DFT results

Calculations on the [001] step on the (110) surface of RuAl (Pm-3m, cubic) (stepped (430) surface, terraces 14.7 Å across, non-reconstructed one-layer step, edge termination of second-lowest PBEsol formation energy with chemical potentials halfway between their limits, most undercoordinated atom Ru (8 neighbors), depleted in Al by 0.5 atoms per repeat length relative to bulk and terraces, values for the Ru with 11 neighbors inside a 3.09 Å radius) with PBEsol yield a displacement Δz from the ideal bulk site along the outward normal of the vicinal surface of 0.10 Å, a mean bond-length relaxation (d − d_bulk)/d_bulk of 0.0 % and a centre of the occupied d band (εd − EF) of -2.09 eV.